{"formula": "monoclinic Cu2SeSnTe3Zn", "sg": "No. 8", "case": "biaxial ε_∥ = +3%, (001) plane", "xc": "HSE06", "remark": "doubtful", "calculated E_gap [eV]": 0.44}